a mean-field microkinetic model on optB88-vdW//rev-vdW-DF2 (worse than guessing on published processes) predicts that thermal ALD of Rh on Rh(111) from RhH(PF3)4, then N2H4 (doses: 10 Pa for 2 s then 100 Pa for 10 s, with 5 s purges) (remark: this model missed its lab check; unlimited, CVD-like growth from an endless supply of gas) has a net Rh atom uptake per ALD cycle at 100 °C of 3.6 atoms/nm². a mean-field microkinetic model on RPBE//rev-vdW-DF2 (worse than guessing on published processes) gives thermal ALD of RhSi on Si-terminated MnP-type RhSi(011) (axes b < a < c) from Rh(Me-amd)(CO)2, then Si2H6 (doses: 10 Pa for 2 s then 100 Pa for 10 s, with 5 s purges, Me-amd: N,N'-dimethylacetamidinate) (remark: this model missed its lab check; growth from the precursor alone may be false; the precursor already loosens a ligand as it lands; the model has no sink for the precursor's carbon, so any that stays limits growth; unlimited, CVD-like growth from an endless supply of gas, off the film's composition, with solid C favoured) a net Rh atom uptake per ALD cycle at 400 °C of 3000 atoms/nm² and a net Si atom uptake per ALD cycle at 400 °C of 85 atoms/nm².